crystal; symmetry; system; theory; remark; vertical emission energy for radiative electron capture at charge state 0 [eV]
monoclinic HfO2; P21/c; In on Hf's site, net spin 1 μB at charge 0 and 0 μB at charge -1; DFT (r2SCAN); "the same atoms are lower as another defect; depends on the cell's size; such energies were too low in their lab check"; 4.17